{"formula": "MoC (molybdenum monocarbide)", "sg": "P-6m2, no. 187", "case": "Mn diffusing by the vacancy mechanism, on C's site, paired with a vacancy of C", "xc": "r²SCAN", "remark": "not checked against measurements; activation energies built on it missed their lab check", "migration barrier within the (001) plane [eV]": 2.65, "upper bound on the 3D migration barrier [eV]": 4.37, "E_saddle,max (solute hops) − E_min (solute–vacancy pair) [eV]": 1.51}